Computed values

RuRh4Al5 (P4/mmm); r²SCAN; formation enthalpy: -1.10 eV atom⁻¹
In3Pd7 (C2/m); r²SCAN; elastic constant C44: 66.7 GPa; elastic constant C55: 38.5 GPa; elastic constant C66: 63.0 GPa; elastic constant C15: 16.0 GPa; elastic constant C25: 9.3 GPa; elastic constant C35: -17.9 GPa
CrBi14O24 (P1); r²SCAN; V/N: 16.8 Å³ per atom
LaNi2Cu3 (P6/mmm); r²SCAN; reflectance at 450 nm: 57 %; reflectance at 550 nm: 61 %; reflectance at 633 nm: 61 %; reflectance at 650 nm: 62 %
Ga4Ag4Mg5 (I4/m); r²SCAN; density of states at the Fermi energy: 0.33 per eV per atom
Ag2BaSi2 (P4/nmm); r²SCAN; first-neighbor distance r(Ag–Si): 2.63 Å; first-neighbor distance r(Ba–Ag): 3.46 Å
Ir4Sr3Si4 (I-43m); r²SCAN; absorption cross section per particle volume (C_abs/V) for a small sphere immersed in water, 400 to 700 nm: 19 μm²/μm³; absorption cross section per particle volume (C_abs/V) for a small sphere immersed in water, 700 to 1350 nm: 8.4 μm²/μm³
Y2SrS4 (Pnma); r²SCAN; a-axis hole effective mass: 0.51 m0; hole effective mass along the c axis: 1.6 m0; b-axis hole mass m_h,b: 2.6 m0